Computed values

DFT-r2SCAN gives rhombohedral Al3NO3 (#166) a r2SCAN electronic dielectric constant of 3.38.
DFT-r2SCAN predicts that monoclinic La2NiZn (#11) has a volume of 25.4 A^3/atom.